Computed values

Q: What does PBE give for Bi₂Pd₂RbCs₃As₂ in Amm2, No. 38 (remark: doubtful: the cell and its end members may not have kept one structure)?
A: The enthalpy of mixing ΔH_mix from the Amm2 end members Cs₂PdBiAs and Rb₂PdBiAs is 2.955 meV atom⁻¹.